Calculated properties

compound, method, remark, log10 k_des(200 °C) in s⁻¹, log10 k_des(300 °C) in s⁻¹, log10 k_des(400 °C) in s⁻¹
BHCl₂ adsorbed on the Mo(110) surface, detailed balance with unit sticking on optB88-vdW//rev-vdW-DF2, the same calculation in rev-vdW-DF2 missed its lab check on binding energies, -7.0, -2.8, 0.1